Computed values

HfZrS4 (space group C2/m); HSE06@PBE; computed energy gap: 1.90 eV